Calculated properties

zinc-blende GaAs, Bi atom occupying a Ga lattice site, net spin 1 μB at charge +1 and 0 μB at charge 0; r2SCAN meta-GGA (remark: such values missed their lab check); emission FWHM at 0 K for electron capture in charge state +1 0.11 eV; PL FWHM (0 K, hole capture, initial charge 0) 0.11 eV
a-In–Ga–Zn–O with cation ratio In:Ga:Zn = 2:1:1, O atom (neighbours Ga at 1.83 Å (which has 4 O), In at 2.10 Å (2 O), In at 2.12 Å (6 O); 3.21 Å from the defect) at an O vacancy holding one H (charge 0; as H on metal; the missing O was bonded to 1 In, 1 Ga and 1 Zn; nearest metals Ga at 1.7 Å, Zn at 1.9 Å, In at 2.5 Å, In at 3.7 Å and In at 3.9 Å); r2SCAN meta-GGA (remark: not checked against measurements; a learned potential made the glass; it may ionize in a larger cell; this form is never the stable one in HSE06); ¹⁷O isotropic hyperfine coupling constant -51.5 MHz; ¹⁷O hyperfine principal value (smallest in magnitude) -43.2 MHz; ¹⁷O hyperfine coupling A_yy (intermediate-magnitude principal value) -43.9 MHz; ¹⁷O hyperfine tensor eigenvalue of greatest magnitude -67.4 MHz
β-Si3N4 in P63/m, Al atom occupying a Si lattice site complexed with an Al atom occupying a Si lattice site, charge -1, spin 1/2, about Cs symmetry, nucleus: Si with 4 N at 1.69 to 1.75 Å, 4.4 Å from the atom with the most spin, mean of 2 alike; DD-PBE0 on HSE06 geometries (remark: the isotropic part lacks core polarization); isotropic HFCC of ²⁹Si 0.80 MHz; silicon-29 dipolar hyperfine coupling constant (A∥ − A_iso)/2 -0.15 MHz
zinc-blende ZnS, vacant S site, net spin 1 μB at charge +1 and 0 μB at charge 0; r2SCAN meta-GGA (remark: one charge is never the lowest (negative U); one vibration describes it poorly; from an extrapolated curve; such values missed their lab check); Huang–Rhys factor S for relaxation in charge state +1 from the geometry of charge state 0 130
monoclinic ZrO2, Ta atom occupying a Zr lattice site complexed with an Al atom occupying a Zr lattice site, charge -1, spin 1/2, about C1 symmetry, nucleus: Zr with 7 O at 2.04 to 2.28 Å, 3.4 Å from the atom with the most spin; HSE06 hybrid DFT (remark: hardly checked against measurements for such a metal; the isotropic part lacks core polarization); ⁹¹Zr dipolar hyperfine term T (A∥ = a_iso + 2T) 0.60 MHz
the aqueous cleavage of the Si-O bond of Si(OH)3-OH by water, no further explicit waters, etchant at 1 mol/L, associative path; DLPNO-CCSD(T)/CBS//B3LYP-D4 plus ωB97M-V/SMD solvation (remark: this method missed its lab check); overall free-energy barrier ΔG‡ (25 °C, largest climb from the reactants or any earlier minimum) 148.4 kJ mol⁻¹; log10 of the per-bond transition state theory rate in s⁻¹ at 25 °C in pure H2O -13.2
w-AlN, Ir atom occupying an Al lattice site, net spin 1 μB at charge +1 and 2 μB at charge 0; HISS; mass-weighted displacement ΔQ between charge states +1 and 0 1.39 amu^½ Å; maximum atomic displacement between charge states +1 and 0 0.12 Å
cyclo[CH(SiH3)CHCHCHCH](ads) → cyclo[CH(SiH2)CHCHCHCH](ads) + H(ads) on Ni/Si-terminated NiSi(010), axes ordered b < a < c; harmonic transition-state theory on optB88-vdW//rev-vdW-DF2 (remark: the same calculation in rev-vdW-DF2 missed its lab check on barriers); base-10 logarithm of the forward reaction rate constant in s⁻¹ at 200 °C 12.5; base-10 logarithm of the forward reaction rate constant in s⁻¹ at 300 °C 12.6; base-10 logarithm of the forward reaction rate constant in s⁻¹ at 400 °C 12.7; log10 of the site-normalized backward rate constant in s⁻¹ at unit coverages, 300 °C 8.5; log10 of the reactive sticking probability at 300 °C 0.0
bimolecular metathesis of gaseous SiH(CH3)2(N(CH3)2) and AlH3 to gaseous SiH2(CH3)(N(CH3)2) and AlH2(CH3); ωB97M-V//ωB97X-D3(BJ) (remark: not checked against measurements); singlet TS enthalpy relative to isolated reactants (T = 298 K) 54.6 kJ mol⁻¹
Pd at the Σ9 (111)/(-1-15)[1-10] asymmetric tilt grain boundary in fcc Cu, substituting for Cu 3.4 Å from the boundary plane, one solute atom per 1.00 nm²; r2SCAN meta-GGA (remark: this method missed its lab check); E_seg relative to a substitutional site in bulk Cu (negative if bound) -0.10 eV
InGaZnO4 in P2/m, native O interstitial complexed with a Ga-on-Zn antisite, with its cations ordered, net spin 0 μB at charge +1 and 1 μB at charge 0, in a metastable form at charge +1; HISS (remark: a lower electronic state was found; one charge is never the lowest (negative U); the pair isn't bound at some charges; one vibration describes it poorly; from an extrapolated curve; such barriers missed their lab check, and real ones can be far lower); electron capture barrier E_b (classical, CCD, initial charge state q = +1) 0.76 eV; activation barrier for capture of an electron at charge +1, Marcus model 0.53 eV; Marcus activation energy for hole capture by the defect in charge state 0 0.11 eV
the aqueous cleavage of the Si-O bond of Si(CH3)2(OH)-OSi(OH)3 (a cluster model of a low-k organosilicate) by F⁻ with NH4⁺, 3 further explicit waters, etchant at 1 mol/L, its parts already together, associative path; ωB97M-V/SMD//B3LYP-D4 (remark: this method missed its lab check; the change with temperature is unreliable); overall free-energy barrier ΔG‡ (80 °C, largest climb from the reactants or any earlier minimum) 81.6 kJ mol⁻¹; base-10 logarithm of the per-bond Eyring rate in s⁻¹ at 80 °C and a pre-associated etchant concentration of 1 mol L⁻¹ 0.8
initially bare CoSi2(111), ending in a Si-Co-Si trilayer, after adsorbing 3.6 Br per nm², 1.10 nm² cell; r2SCAN+rVV10; Q_Bader (mean, before modification) of surface Si that ends up bonded to 1 added Br 0.41 e; post-modification mean Bader charge of surface Si bound to 1 added Br 0.81 e; initial mean bond distance to back-bonded Co neighbors, intact bonds, for surface Si that takes up 1 added Br 2.264 Å; mean interatomic distance along intact Si–Co back bonds in the modified surface, for surface Si binding 1 added Br 2.246 Å
α-cristobalite SiO2(101) with 4.9 single silanols per nm², band of the C-H stretch of CH bonded to two C and O (one mode per cell) at the reacting site after the step O-HfCl3* + iPrOH → O-HfCl2(OiPr)* + HCl (earlier: HfCl4 binds at O-H and loses Cl as HCl), 1.6 nm² cell; rev-vdW-DF2 (remark: the product may have lower forms); average interatomic distance in the bonds that stretch 1.107 Å
CHCOH adsorbed on the Al/Cu-terminated (001) surface of η2-CuAl, indexed with b < c < a; rev-vdW-DF2 (remark: this method missed its lab check); energy of adsorption (negative = exothermic) -2.61 eV; energy of formation from CH4(g), H2O(g) and H2(g) 2.89 eV
rutile SnO2 in P42/mnm, Al atom occupying a Sn lattice site complexed with an Al atom occupying a Sn lattice site, in its lowest form at each charge; DD-r2SCAN (remark: not checked against measurements); (0/-) CTL above the VBM 1.27 eV; ∂(ε(0/-1) − E_VBM)/∂P -7 meV/GPa; linear pressure coefficient of E_CBM − ε(0/-1) 61 meV/GPa
4H-SiC, O interstitial complexed with a vacant Si site, on the quasi-cubic site of Si, net spin 1 μB at charge -1 and 0 μB at charge -2, in a metastable form at charge -1; HSE06 hybrid DFT (remark: the same atoms are lower as another defect); mass-weighted displacement ΔQ between charge states -1 and -2 0.78 amu^½ Å; maximum atomic displacement between charge states -1 and -2 0.07 Å
a-InGaO (In:Ga = 1:5), Ga atom (with a share of the trapped electrons; neighbours O at 1.86, 1.95 and 1.97 Å; nearest metal In at 2.62 Å; 1.04 Å from the defect) at an O vacancy (charge 0; the missing O was bonded to 2 In and 2 Ga; nearest metals Ga at 1.0 Å, Ga at 2.2 Å, In at 2.2 Å, In at 2.8 Å and Ga at 3.2 Å); r2SCAN meta-GGA (remark: a learned potential made the glass); change in atomic-sphere s occupancy Δn_s (same atom, with the defect minus without) 0.16
the aqueous cleavage of the Si-H bond of Si(SiH3)3-H (a cluster model of silicon) by water, 2 further explicit waters, in pure water, direct path with no adduct; PBE0-D3(BJ)/SMD//B3LYP-D4 (remark: this method missed its lab check); overall free-energy barrier ΔG‡ (25 °C, largest climb from the reactants or any earlier minimum) 142.4 kJ mol⁻¹; log10 of the per-bond transition state theory rate in s⁻¹ at 25 °C in pure H2O -12.1
PtAl2 in Fm-3m, Cl_i diffusion, at rest Cl takes a site of Pt and pushes that atom out, at the highest saddle for diffusion in three dimensions, Cl next to 2 Al and 2 Pt, host Al displaced off the lattice sites; r2SCAN meta-GGA; lower vibrational energy ħω of Cl perpendicular to the migration path (host atoms fixed) 20 meV; vibrational quantum of Cl for the higher of two modes orthogonal to the reaction coordinate (rigid host) 38 meV
ordered AlSb0.5As0.5 in P-4m2, Pb atom occupying an Al lattice site, an ordered alloy; DD-RSH-CAM (remark: a charge may not be stable; this method missed its lab check); lowest thermodynamically stable charge state -1 e
LaCl3 (bulk) in P63/m, etch reaction LaCl3(s) + 2 THF(g) → LaCl3(THF)2(g); rev-vdW-DF2//r2SCAN+rVV10 (remark: only r2SCAN+rVV10 has a lab check's verdict); overall reaction energy, normalised to the number of atoms removed 0.92 eV
zinc-blende InP in F-43m, vacancy-assisted diffusion of substitutional As on P sites, path: the lowest for long-range travel, charge -1; DD-r2SCAN (remark: a rival form or path lies close; the same calculation in r2SCAN missed its lab check); lowest eigenvalue of the saddle-point elastic dipole tensor relative to the orientation-averaged ground state (positive for lattice expansion) -5.2 eV; middle eigenvalue of ΔP = P_saddle − ⟨P_ground state⟩, with ⟨ ⟩ the average over orientations (positive for lattice expansion) 3.0 eV; largest principal value of the saddle-point elastic dipole tensor relative to the orientationally averaged ground-state dipole tensor (positive for lattice expansion) 11.6 eV
noncrystalline Ta2O5 surface with 4.7 OH per 100 Å², etch step *Ta + *OH + HCl(g) + H2O(g) → *Ta-Cl + H2O(g) + H2O(g) (HCl turning OH into H2O, with H2O as the proton's relay), at a site with one Ta that starts bonded to O at 1.90, O at 1.90, O at 1.90, O at 2.04, O at 2.09 and O at 2.10 Å, 1.27 nm² cell; rev-vdW-DF2//r2SCAN+rVV10 (remark: not checked against measurements; a higher saddle may lie on the way; one patch of a glass that a learned potential made; the saddle covers only a later part of the step; the saddle covers only part of the step; the surface is metastable, as it has a lower form); transition-state energy relative to the adsorbed products 0.07 eV
GaN in P63mc, recoiling N atom, wurtzite structure, bonded to 4 Ga, 192-atom cell at 0 K, kicked about 3° off the line of one of its bonds, away from that neighbour, 68° from pointing at a bonded neighbour, 107° from the c axis, on a line that passes 1.4 Å from the N atom 4.3 Å ahead, one trajectory after a recoil of 17.2 eV; HSE06 on r2SCAN geometries (remark: not checked against measurements); trajectory's peak potential energy above that of the defect-free crystal 14.11 eV
GaAs (F-43m) with F on 3.12% of the As sites (6.9×10²⁰ cm⁻³), periodic array of neutral dopants, at the undoped r2SCAN lattice, site symmetry mm2, no spin-orbit coupling; TASK on r2SCAN geometries (remark: not checked against measurements); calculated band gap of the pristine host 1.550 eV
an SnS-type monolayer of PbSnSeTe (Sn and Te above, Pb and Se below), in a form with no polar shift, on the polar form's lattice; GGA-PBEsol (remark: not checked against measurements; it has no polar well); E − E_polar 0.00 meV per 4-atom cell
ordered Sc0.125Al0.875N in Cm, Ce atom occupying an Al lattice site, an ordered alloy, on the 2a site with 4 N neighbours at a mean 1.91 Å; r2SCAN with HSE06 band edges (remark: such peaks were too low in GaN; not checked against measurements); luminescence band maximum for radiative capture of a hole by the defect with charge 0 2.23 eV
hydroxyl-covered m-HfO2(-111) with terminal OH at 2.3/nm², bridging OH at 2.3/nm² and H2O at 2.3/nm², C atom (bonded to 2 C and N) of intact adsorbed aniline, coverage 0.76 per nm²; HSE06 ΔSCF on r2SCAN+rVV10 geometries (remark: not checked against measurements); ΔE_B(C 1s) relative to C bound to N and 2 C in aniline(g) -0.30 eV
(111) face of bare rhodium, ordered monolayer of the phosphonic acid C10H6F17O3P (R-PO(OH)2 → RPO3H* + ½ H2, R = 1H,1H,2H,2H-perfluorodecyl), 2.68 molecules per nm², 1 per cell; optB88-vdW on rev-vdW-DF2 geometries (remark: not checked against measurements); SAM formation energy per molecule vs the unfunctionalized surface and gas-phase precursor (negative if exothermic) -2.45 eV
Si(100)-(2×1), with one NH2 and one H on each dimer, and every NH2 on the same side of the row, F atom (in F4S, which has no bond to the surface; bonded to S; one of 2 alike) of reacted SF6 (split into F4S (with no bond to the surface) and 2 × F (on Si)), coverage 0.85 per nm²; r2SCAN ΔSCF on r2SCAN+rVV10 geometries (remark: not checked against measurements; other products may be lower; less sure, as electrons probably drifted into a level that the hole pulls down); F 1s binding energy shift relative to F bonded to S in gas-phase SF6 -2.47 eV; final-state contribution to the F 1s core-level shift relative to F bonded to S in gas-phase SF6 -2.04 eV
chlorine-terminated Ge(001)-2×1 surface, reaction Ge2H6(g) + Cl* → GeH3* + GeH3Cl(g) (exchange with a surface group; the two bonds swap partners) at a surface Ge atom, 2.56 nm² cell; r2SCAN+rVV10; product-state bond length of the newly formed Ge–Ge bond 2.43 Å